Task: estimate the r2SCAN with HSE06's shift result for amorphous Si18.8Al6.7Y6.4Zr3.6O64.5 (remark: a learned potential made the glass).
Answer: calculated Tauc optical gap 5.85 eV and n (λ = 633 nm) 1.682